Simulation summary

Cu2F3 (space group C2/c); r2SCAN; magnetic moment per atom: 0.20 μB per atom
Cu6La12O25 (space group C2); r2SCAN; magnetic moment per atom: 0.00 μB per atom
nickel rhodite (space group I4_1md); r2SCAN+U; magnetic moment per atom: 0.00 μB per atom
Li4Sc3PuS8 (space group R-3m); r2SCAN; magnetic moment per atom: 0.31 μB per atom